## CoSi (P213), free-standing 1.1 nm thick (100) film, 20 atomic layers, both faces Co/Si-terminated and cut 0.87 Å above the next Co/Si layer, with 5.2 Cl atoms/nm² adsorbed in an ordered layer on the top face
PBEsol on rescaled r²SCAN geometries results
remark: not checked against measurements
adsorption energy per Cl atom relative to ½ Cl2 (negative = bound, no ZPE): -1.98 eV